DFT results

GGA-PBEsol predicts that a (112̄0) slab of hexagonal AuHfIn [P6̄m2] (9.3 Å film) has a surface energy of 1.3 J/m².
r2SCAN meta-GGA gives a (101̄0) slab of trigonal Ti₅V₇ [P3̄m1] (12.9 Å film) a surface energy of 2.0 J/m².
r2SCAN meta-GGA gives a (112̄0) slab of rhombohedral CaNiO₃ [R3̄c] (5.3 Å film) a surface energy of 1.0 J/m².
GGA-PBEsol predicts that a (110) slab of cubic Ba₂CaFeO₆ [Fm3̄m] (8.7 Å film) has a surface energy of 1.1 J/m².
HSEsol gives a (110) slab of monoclinic Ag₃Al₇ [C2/m] (5.8 Å film) (remark: doubtful: it includes the strain energy of another functional's geometry) a surface energy of 0.9 J/m².
r2SCAN meta-GGA gives a (100) slab of tetragonal FeIrSi₂Y [I4̄m2] (4.0 Å film) a surface energy of 1.9 J/m².
r2SCAN meta-GGA predicts that a (010) slab of orthorhombic AgCs₂S₄V [Fddd] (17.4 Å film) has a surface energy of 0.2 J/m².
r2SCAN meta-GGA gives the (100) surface of CdHgZn3Se5 [Imm2] (4.1 Å film) (remark: doubtful: it includes the strain energy of another functional's geometry) a surface energy of 0.3 J/m².
SCAN+rVV10 gives a (100) slab of tetragonal IrSi₂Y₂ [P4/mbm] (12.9 Å film) (remark: doubtful: it includes the strain energy of another functional's geometry) a surface energy of 1.8 J/m².
PET-MAD-S 1.6 (machine-learned potential) predicts that the (110) surface of Y5RhAu4 [P4/mmm] (9.9 Å film) has a surface energy of 1.1 J/m².
HSE06 hybrid DFT gives the (110) surface of Ti3TaCoAl5 [P4mm] (4.0 Å film) (remark: doubtful: it includes the strain energy of another functional's geometry) a surface energy of 1.7 J/m².
WC gives a (0001) slab of trigonal AlSiTa [P3₂12] (9.0 Å film) (remark: doubtful: it includes the strain energy of another functional's geometry) a surface energy of 2.2 J/m².
r2SCAN+D3(BJ)-ATM predicts that the (010) surface of Ca2ScOsO6 [P21/c] (8.4 Å film) (remark: not the ground state; doubtful: it includes the strain energy of another functional's geometry) has a surface energy of 1.8 J/m².
r2SCAN+SOC gives the (110) surface of RbK2P [Fm-3m] (11.2 Å film) a surface energy of 0.3 J/m².
MACE-MPA-0 (machine-learned potential) gives a (110) slab of tetragonal Al₄Ni [I4/mmm] (7.8 Å film) a surface energy of 1.1 J/m².
HSEsol gives a (110) slab of tetragonal AuC₂Cs [P4/mmm] (13.4 Å film) (remark: doubtful: it includes the strain energy of another functional's geometry) a surface energy of 0.1 J/m².
MS0 predicts that a (110) slab of orthorhombic Al₂Au₂U [Cmme] (4.3 Å film) (remark: not the ground state) has a surface energy of 1.4 J/m².
PET-OMat-S (machine-learned potential) predicts that a (100) slab of tetragonal IrSi₃Th [I4mm] (8.5 Å film) has a surface energy of 1.3 J/m².
GGA-PBEsol predicts that a (100) slab of tetragonal FNbO₃Rb₂ [I4mm] (10.0 Å film) has a surface energy of 0.6 J/m².
r2SCAN+D4 gives a (112̄0) slab of rhombohedral Ba₄SSe₃ [R3̄m] (9.2 Å film) a surface energy of 0.7 J/m².
DFT-LDA gives a (110) slab of monoclinic InZnZr₄ [C2/m] (14.5 Å film) (remark: doubtful: it includes the strain energy of another functional's geometry) a surface energy of 1.8 J/m².
GGA-PBEsol predicts that a (100) slab of monoclinic Mo₂Nb₆Ta [C2/m] (14.6 Å film) has a surface energy of 3.1 J/m².
r2SCAN+D4 predicts that the (010) surface of InGa2AsSb2 [Imm2] (12.9 Å film) has a surface energy of 0.6 J/m².
MS-PBEl gives a (101̄0) slab of hexagonal In₆LaY₂ [P6/mmm] (7.4 Å film) (remark: doubtful: it includes the strain energy of another functional's geometry) a surface energy of 0.8 J/m².